Calculated properties

DFT (r2SCAN) predicts that Ca3Rh2O6 (calcium rhodium oxide) (C2/m, #12) has a ΔHf of -2.2 eV/atom.
DFT (r2SCAN) predicts that half-Heusler MnNiSb has a ΔHf of -0.4 eV/atom.